Simulation summary

| Crystal | Space group | Case | Theory | Remark | Result |
|---|---|---|---|---|---|
| WTiO$_4$ (010) surface | Cmcm | - | r2SCAN+rVV10 | - | surface formation energy 1.41 J/m^2 |
| Sn$_7$In$_2$AuIr$_8$Ta$_9$ | I$\bar{4}$m2 | - | HSE06 | - | calculated smallest valence-to-conduction band separation at the same k-point 1.47 eV |
| Ga$_2$Be$_2$Nb$_3$Si$_2$ | Immm | spin-orbit: if heavy | r2SCAN | - | line resistivity at 8 nm linewidth and 300 K (square cross-section, r2SCAN with any spin-orbit coupling correction) 26.5 uOhm cm |
| thorium dinitride | Pbca | no spin | r2SCAN | - | ρ$_{calc}$ 10.62 g/cm³; atomisation energy per atom 6.44 eV atom⁻¹; electronic density of states at the Fermi level N(E$_F$) 0.062 per eV per atom |
| CuPrRaS$_3$ (013) surface | Pnma | - | r2SCAN+rVV10 | 4f levels left out | ionisation energy 4.37 eV |
| monoclinic Cu$_2$SiS$_3$ | - | - | r2SCAN with the gap of HSE06, with independent particles | - | optical constant k of the film at 248 nm 1.53; real part of the film's complex refractive index at 248 nm 2.88 |
| Li4CuAgSb2 | Pmma | - | r2SCAN+rVV10 | - | total magnetic moment per atom 0.00 μB per atom |
| Ta$_3$InSe$_6$ | P$\bar{6}$2m | - | PBEsol | - | total magnetic moment per atom 0.00 μB per atom |